First-principles data

[harmonic transition-state theory on optB88-vdW//rev-vdW-DF2] acac dissociation from adsorbed Rh(acac)(CO)2 into Rh(CO)2* + acac* on Al-precovered Rh(111) (11.4 Al/nm²), 1.57 nm² cell, acac: acetylacetonate (remark: the same calculation in rev-vdW-DF2 missed its lab check on clean surfaces' barriers; the surface itself rearranges; a bond is so stretched that an adsorbate may be little more than its pieces; it may split as it lands; the layer has a lower arrangement that the search missed; the barrier may be far too high, as the path may not begin at the reactant's lowest pose; the layer rearranges into a higher form than its reference, and a lower one may exist; the search may have missed a lower arrangement of the layer; may be too fast, as any rise to the separated fragments isn't counted): log10 of the forward rate coefficient in s⁻¹ at 200 °C = 7.2, log10 of the forward rate coefficient in s⁻¹ at 300 °C = 8.1, log10 of the forward rate coefficient in s⁻¹ at 400 °C = 8.8
[harmonic transition-state theory on rev-vdW-DF2] reaction Si3H8* → SiH3SiH2* + SiH3* on Si-terminated CoSi2(111) precovered with 3.6 CO per nm², slab cell with a surface area of 1.12 nm² (remark: this method missed its lab check on clean surfaces' barriers): log10 of the forward rate coefficient in s⁻¹ at 200 °C = 2.6, log10 of the forward rate coefficient in s⁻¹ at 300 °C = 4.1, log10 of the forward rate coefficient in s⁻¹ at 400 °C = 5.2, log10 of the unblocked reaction probability per gas-surface encounter at 300 °C (no blocking by the layer) = -8.6
[harmonic transition-state theory on r2SCAN+rVV10//rev-vdW-DF2] dissociation of adsorbed Ir(CH2CHCH2)3 into adsorbed Ir(CH2CHCH2)2(CH2CCH2) and H on CH3C-precovered Ir(111) (5.0 CH3C per nm²), slab cell with a surface area of 1.61 nm² (remark: the same calculation in rev-vdW-DF2 missed its lab check on clean surfaces' barriers; the barrier may be too low, as DFT didn't follow the whole path): log10 of the forward rate coefficient in s⁻¹ at 200 °C = 10.5, log10 of the forward rate coefficient in s⁻¹ at 300 °C = 11.0, log10 of the forward rate coefficient in s⁻¹ at 400 °C = 11.4, log₁₀(k_−1/s⁻¹), reverse step, per site with θ = 1 for each reacting adsorbate, T = 300 °C = -7.7
[harmonic transition-state theory on rev-vdW-DF2] reaction Ru(EtCp)2* → Ru(EtCp)* + (EtCp)* on Ru(0001) precovered with 3.8 CO per nm², slab cell with a surface area of 1.59 nm² (remark: this method missed its lab check on clean surfaces' barriers; the saddle is mainly another motion than the bond's breaking; may be too fast, as any rise to the separated fragments isn't counted): log10 of the forward rate coefficient in s⁻¹ at 200 °C = -0.3, log10 of the forward rate coefficient in s⁻¹ at 300 °C = 1.9, log10 of the forward rate coefficient in s⁻¹ at 400 °C = 3.5
[harmonic transition-state theory on optB88-vdW//rev-vdW-DF2] NH2* dissociation to NH* + H* on the RuAl(110) surface exposing both Al and Ru (remark: the same calculation in rev-vdW-DF2 missed its lab check on barriers): log10 of the forward rate coefficient in s⁻¹ at 200 °C = 7.0, log10 of the forward rate coefficient in s⁻¹ at 300 °C = 8.1, log10 of the forward rate coefficient in s⁻¹ at 400 °C = 8.9, log₁₀(k_−1/s⁻¹), reverse step, per site with θ = 1 for each reacting adsorbate, T = 300 °C = 2.0
[harmonic transition-state theory on RPBE//rev-vdW-DF2] dissociation of adsorbed MoOCl3 into adsorbed MoCl3 and O on CH3-precovered Mo(110) (7.1 CH3 per nm²), slab cell with a surface area of 1.12 nm² (remark: the layer rearranges into a higher form than its reference, and a lower one may exist; the saddle has no imaginary mode on a rigid slab; may be too fast, as any rise to the separated fragments isn't counted; further bonds break past the saddle): log10 of the forward rate coefficient in s⁻¹ at 200 °C = 7.0, log10 of the forward rate coefficient in s⁻¹ at 300 °C = 7.9, log10 of the forward rate coefficient in s⁻¹ at 400 °C = 8.6
[harmonic transition-state theory on optB88-vdW//rev-vdW-DF2] Ti(CH3)Cl3* + H* ⟶ Ti(CH3)Cl2* + HCl* over the Si-terminated C54-phase TiSi2(111) slab precovered with 17.6 H atoms per nm², slab cell with a surface area of 1.36 nm² (remark: the same calculation in rev-vdW-DF2 missed its lab check on clean surfaces' barriers; the surface itself rearranges; the layer rearranges into a higher form than its reference, and a lower one may exist; it may split as it lands; the layer has a lower arrangement that the search missed; the barrier may be far too high, as the path may not begin at the reactant's lowest pose; the search may have missed a lower arrangement of the layer; may include a further rebuilding of the surface; may be too fast, as any rise to the separated fragments isn't counted): log10 of the forward rate constant in site⁻¹ s⁻¹ at 200 °C and unit coverages = -18.2, log10 of the forward rate constant in site⁻¹ s⁻¹ at 300 °C and unit coverages = -12.5, log10 of the forward rate constant in site⁻¹ s⁻¹ at 400 °C and unit coverages = -8.5
[harmonic transition-state theory on rev-vdW-DF2] reaction SiH2Cl2* → SiHCl2* + H* on Si-terminated TaSi2(10-12) precovered with 7.9 CH3O per nm², slab cell with a surface area of 1.53 nm² (remark: this method missed its lab check on clean surfaces' barriers; the surface itself rearranges; the layer rearranges into a lower form than its reference; an adsorbed state may be short-lived; it may split as it lands; the layer has a lower arrangement that the search missed; counts from the reactant's rearranged layer; the top may be too high, as its layer is in a higher form than the reactant's; the search may have missed a lower arrangement of the layer; may include a further rebuilding of the surface; the barrier may be too low, as DFT didn't follow the whole path): log10 of the forward rate coefficient in s⁻¹ at 200 °C = 4.1, log10 of the forward rate coefficient in s⁻¹ at 300 °C = 5.4, log10 of the forward rate coefficient in s⁻¹ at 400 °C = 6.2
[harmonic transition-state theory on r2SCAN+rVV10//rev-vdW-DF2] dissociation of adsorbed CHOH into HCO* and H* on Al-terminated NiAl(100) (remark: the same calculation in rev-vdW-DF2 missed its lab check on barriers): log10 of the forward rate coefficient in s⁻¹ at 200 °C = 8.0, log10 of the forward rate coefficient in s⁻¹ at 300 °C = 8.9, log10 of the forward rate coefficient in s⁻¹ at 400 °C = 9.5, log₁₀(k_−1/s⁻¹), reverse step, per site with θ = 1 for each reacting adsorbate, T = 300 °C = -5.6
[harmonic transition-state theory on RPBE//rev-vdW-DF2] reaction ZrCp2Cl2* + H* → ZrCpCl2* + CpH* on Si-terminated ZrSi2(021) (axes c < a < b) (remark: the barrier may be far too high, as the path may not begin at the reactant's lowest pose; DFT didn't follow the whole path): log10 of the forward rate constant in site⁻¹ s⁻¹ at 200 °C and unit coverages = -3.3, log10 of the forward rate constant in site⁻¹ s⁻¹ at 300 °C and unit coverages = -0.4, log10 of the forward rate constant in site⁻¹ s⁻¹ at 400 °C and unit coverages = 1.6, log₁₀(k_−1/s⁻¹), reverse step, per site with θ = 1 for each reacting adsorbate, T = 300 °C = -4.5